Calculated properties

With Boltzmann equation in PET-OMat, on a structure that the potential relaxed and DFT didn't, we obtain for CuNa2O2 (space group Immm) (temperature: 300) (remark: without scattering by spins) a κL along b at 300 K (BTE, MLIP) of 17.30 W/mK and a lattice contribution to the c-axis thermal conductivity at 300 K from Boltzmann transport theory with a machine learning potential (MLP) of 6.21 W/mK. Calculations on Pb2GaSbO6 (space group R3) with a learned potential, on a structure that the potential relaxed and DFT didn't yield a mean atomic volume of the structure optimised with a machine-learned potential and not with DFT of 15.81 Å³ per atom, a formation energy from a machine-learning potential on its own relaxed structure without DFT relaxation of -1.639 eV atom⁻¹ and a ML-potential decomposition energy (negative if stable, structure relaxed by the potential and not by DFT) of 11 meV per atom. With r2SCAN meta-GGA, we obtain for AlAu5Sc2 (space group P4/mmm) a volumetric mass density of 12.73 g cm⁻³, a ΔE vs. competing phases of 141 meV per atom, an E_coh per atom of 4.21 eV atom⁻¹ and a total density of states (TDOS) at EF of 0.56 per eV per atom. Calculations on O9PbSr2Zr3 (space group Pnma) with HSE06 hybrid DFT yield a theoretical band gap of 4.81 eV.